hafnium zirconate (Pc), C–F defect pair (C_O–F_O), polar orthorhombic phase, Hf and Zr in alternate (001) planes, charge -2, spin 1/2, on the O site with 1 Hf and 2 Zr at a mean 2.11 Å and the O site with 2 Hf and 2 Zr at a mean 2.19 Å, about C1 symmetry, nucleus: Zr with 6 O at 2.11 to 2.43 Å and 1 F at 2.14 Å, with the most spin / r2SCAN on HSE06 geometries (remark: hardly checked against measurements for such a metal; much of the isotropic part may be the PAW potential's error; the isotropic part is numerically unsure by about 3 MHz; the orbital term is left out, and may be large; the isotropic part lacks core polarization; in a test radical the isotropic part was over 25% off the all-electron value) / isotropic hyperfine parameter a for zirconium-91 67.0 MHz
the gas-phase silylation NbCp(CO)4 + SiH4 → Nb(SiH3)(CO)4 + CpH / ωB97X-D3(BJ) / length of the reacting Nb–C bond in the first reactant 2.38 angstrom / Mayer bond index for the Nb-C bond that reacts in the first reactant 1.92 / Nb partial charge in the first reactant (Hirshfeld scheme) 0.33 e / H–Si interatomic distance for the bond undergoing reaction in the second reactant 1.48 angstrom / MBO(H–Si) for the reacting bond in the second reactant 0.96
bare bixbyite In2O3(111), Zr atom (in Cl3Zr; bonded to 3 Cl, and to 3 O of the surface) of reacted ZrCl4 (split into Cl3Zr (on In and O) and Cl (on In)), coverage 0.56 per nm² / r2SCAN+rVV10 (remark: other products may be lower) / shortest Zr–Cl bond length 2.34 angstrom / d_max(Zr–Cl) 2.63 angstrom / smallest r(Zr–O) to a substrate atom 2.04 angstrom / distance from Zr to the farthest surface O atom bonded to it 2.34 angstrom / vertical distance above the highest heavy atom of the adsorbate-free surface 1.0 angstrom
α-cristobalite SiO2(101) with 4.9 single silanols per nm², band of the Si-O stretch of OH bonded to Si (one mode per cell) at the reacting site after the step O-MoCl4* + H2S → O-MoCl3(SH)* + HCl (earlier: MoCl5 binds at O-H and loses Cl as HCl), 1.6 nm² cell / PBEsol (remark: the product may have lower forms) / average bond length for the stretching mode 1.640 angstrom
Al(100) surface carrying 3.1 adsorbed nitrogen atoms per nm², with no termination before adsorption, reaction NH3(g) → N(surface) + 3/2 H2(g), cell area 1.27 nm² / rev-vdW-DF2//r2SCAN+rVV10 (remark: r2SCAN+rVV10 missed its lab check; a rebuilt layer, which a real surface needn't reach) / mean reaction energy between zero coverage and this coverage -0.80 eV
rutile GeO2 (P42/mnm) with Sb on 6.25% of the Ge sites (2.2×10²¹ cm⁻³), periodic array of neutral dopants, at the undoped r2SCAN lattice, no spin-orbit coupling / HSE06 on r2SCAN geometries (remark: not checked against measurements) / EF − EC 1.555 eV
amorphous In-Ga-Zn oxide (In:Ga:Zn = 1:2:1), Ga atom (bonded to 5 O; 3.82 Å from the defect) at an O vacancy holding one H (charge -1; as H on metal; the missing O was bonded to 1 In and 2 Ga; nearest metals Ga at 1.9 Å, In at 2.0 Å, Ga at 2.5 Å, Zn at 2.7 Å and In at 3.1 Å) / r2SCAN (remark: not checked against measurements; a learned potential made the glass; metals trap two of the electrons, and in HSE06 such forms are almost never as stable as charge +1; includes a lasting rearrangement of the glass; without the cell's charged background, about 0.2 eV higher per unit of positive charge; with the core hole its sign may differ) / Ga 1s binding energy shift in the initial-state approximation, relative to the Ga mean in the pristine film 0.01 eV / initial-state chemical shift of the Ga 1s XPS binding energy from the same atom's defect-free value -0.08 eV
Si(110), with one H on each top Si atom, etch step (*Si)Si(OH)3 + H2O(g) + H2O(g) → *SiH + H2O(g) + Si(OH)4(g) (H2O breaking the last Si-Si back bond, with a second H2O as the proton's relay; once the site has reacted with 2 H2O), 1.25 nm² cell / HSE06-D3(BJ)//r2SCAN+rVV10 (remark: its k-points omit Γ, so the gap may be too wide; may include the relief of strain in an etched pit) / calculated gap between the highest occupied and lowest unoccupied levels of the thin slab, surface states included, after the step and loss of any gaseous product 2.55 eV / highest occupied eigenvalue of the reacted slab, referenced to the vacuum level, with no gas-phase products present -5.59 eV / lowest unoccupied eigenvalue of the reacted slab, referenced to the vacuum level, with no gas-phase products present -3.03 eV